First-principles data

vdW-DF-cx predicts that Ni6In2SnSb (P-6m2, No. 187) has a density of states within about 0.4 eV of the Fermi level of 0.608 states/eV per atom.
HSE06 predicts that a neutral N vacancy defect in Mg2Sc6N (Fm-3m, No. 225) (36-site supercell) has a density of states within about 0.4 eV of the Fermi level of 0.770 states/eV per atom.
r2SCAN+SOC gives Sn substituting for Ge in ZrPtGe (P63mc) (1 in 12) a density of states within about 0.4 eV of the Fermi level of 0.241 states/eV per atom.
r2SCAN gives a neutral Pt vacancy defect (site 2 of 3) in NiPt (P2/m, No. 10) (36-site supercell) a density of states within about 0.4 eV of the Fermi level of 0.948 states/eV per atom, a spin polarisation near the Fermi level of -52.47 %, a net spin moment of the cell of 21.07 μB and a largest spin moment on one atom of 1.016 μB.